Simulation summary

We ran PET-OMat-S (machine-learned potential) on a substitutional S impurity at the Ga site (3-fold site) in iron trigallide (FeGa3) (P42/mnm) (1 in 24) and found that its substitution energy is 0.6 eV. We ran DFT (r2SCAN) on the (100) ordered W0.75Mo0.25 surface (I4/mmm) (11.1 Å film) and found that its density of states within about 0.2 eV of the Fermi energy is 0.666 states/eV per atom. When neutral interstitial H in ordered Sn0.1Ge0.3Si0.6 (I-4m2) (30-atom cell) is calculated with DFT (r2SCAN), the largest displacement magnitude among host-lattice atoms is 0.690 angstrom. We ran PET-OMat-S (machine-learned potential) on ordered LaSe0.8S0.2 (I4/mmm) and found that its formation energy is -2.0 eV per atom. We ran rVV10 on the (110) surface of monoclinic AlNbO4 (C2/m) (3.6 Å film) and found that its calculated minimum direct band gap is 4.019 eV. We ran PET-MAD-S 1.6 (machine-learned potential) on the (100) surface of LaPdGeN (P4/nmm) (5.9 Å film) and found that its surface energy γ is 1.2 J/m2. When the (010) TaWMo2 surface (Immm) (11.2 Å film) is calculated with DFT-LDA, the work function is 4.9 eV. When an isolated sheet of SnInS2Br (P21/m) (1 layer) is calculated with r2SCAN+rVV10, the electron affinity χ is 4.4 eV. We ran DFT (PBEsol) on the (001) surface of CoPSe (Pbca) (11.1 Å film) and found that its surface energy γ is 0.8 J/m2. We ran DFT (PBEsol) on NbV3O10 (Pm) (remark: doubtful: it relaxed to a cell whose proportions differ from the given one's by over 8%) and found that its formation energy is -2.4 eV per atom. We ran DFT (PBEsol) on a neutral Ga vacancy in Fe4NiGa2 (R-3m) (28-atom cell, from the pure elements) and found that its ΔEf is 2.6 eV. We ran PBEsol+DMFT on a (010) surface slab of Ag2Cu2TeO6 (about 9 Å thick (on the ordered crystal's own axes), with Co for the outermost Cu) and found that its maximum long-time d-shell magnetic moment in the paramagnetic phase is 2.861 μB and its maximum instantaneous local moment of a d shell is 2.890 μB. We ran DD-RSH-CAM on a neutral vacant I site (site 1 of 2) in PtBr2I2 (P-1) (30-atom cell) (remark: doubtful) and found that its calculated largest eigenvalue gap in the neighborhood of the Fermi level is 0.818 eV and its calculated ε(lowest unoccupied) − ε(highest occupied) is 0.818 eV. When Sc3Hf3MnSe2 (P-62m) is calculated with r2SCAN+rVV10, the formation energy is -0.7 eV per atom. When the (100) GdCu2Si2 surface (I4/mmm) (7.9 Å film) is calculated with DFT (r2SCAN), the work function is 4.3 eV. When the (110) ordered MgSe0.5Te0.5 surface (P4/mmm) (14.3 Å film) is calculated with mBEEF, the E_vac − E_VBM is 5.5 eV. We ran r2SCAN+D3(BJ)-ATM+SOC on AgCu3 (Imma) and found that its density of states within about 0.2 eV of the Fermi energy is 0.274 states/eV per atom. We ran BLYP on Ti4SbN2S (P-6m2) and found that its density of states within about 0.2 eV of the Fermi energy is 0.500 states/eV per atom. When a substitutional Bi impurity at the Sn site in Zr6AuSn (Pm-3) (1 in 4) is calculated with MS-PBEl, the density of states within about 0.4 eV of the Fermi energy is 0.839 states/eV per atom. We ran DFT (PBEsol) on a neutral K vacancy (4-fold site) in K3LiIrO4 (C2/c) (36-atom cell, from the pure elements) and found that its ΔEf is 2.0 eV. When a substitutional Ge impurity at the Al site in ordered Ga0.75Al0.25Se0.75S0.25 (P63mc) (1 in 6) is calculated with r2SCAN+D3(BJ), the a is 3.717 angstrom, the c lattice constant is 31.93 angstrom, the average distance from the dopant site to its 4 nearest neighbors is 2.539 angstrom and the ΔV_atom/V_atom is 0.273 %. We ran r2SCAN+D3(BJ) on an isolated sheet of SnTeS4 (C2/m) (1 layer) and found that its electron affinity χ is 5.1 eV. We ran DFT (r2SCAN) on Ca2CdSbBi (Cmc21) and found that its electron effective mass is 0.30 m_0. We ran DFT (PBEsol) on a neutral vacant C site (next to 6 Zr) in ordered Hf1.5Zr1.5CN2 (P3m1) (36-atom cell, from the pure elements) and found that its ΔEf is 1.5 eV. When ordered Cd0.5Hg0.25Zn0.25S (I-42m) is calculated with hybrid DFT (HSE06), the formation energy is -0.7 eV per atom. When Ni7As2Te (I4/mmm) is calculated with BEEF-vdW, the density of states within about 0.2 eV of the Fermi energy is 0.694 states/eV per atom. When In2AlGa3P4As2 (C2) is calculated with optB88-vdW, the hole eff. mass (directional harmonic avg.) is 0.154 m_0. We ran PET-OMAD-S (machine-learned potential) on Y5RhPd4 (P4/mmm) and found that its formation energy is -0.9 eV per atom. We ran DFT (PBEsol) on neutral interstitial H in U2IrC2 (I4/mmm) (25-atom cell) and found that its largest displacement magnitude among host-lattice atoms is 0.121 angstrom. We ran DFT (r2SCAN) on Nb3Mn8Ir (P3m1) and found that its a is 4.724 angstrom and its c lattice constant is 7.781 angstrom. We ran DD-r2SCANH on a substitutional Sb impurity at the Sn site in MgTl2SnTe4 (I-42m) (1 in 4) and found that its total spin moment ms of the cell is 1 μB and its maximum spin magnetic moment on a single atom is 0.153 μB. When Sc2Rh4Zn2B (I4/mmm) is calculated with DFT-LDA, the density of states within about 0.4 eV of the Fermi energy is 0.358 states/eV per atom.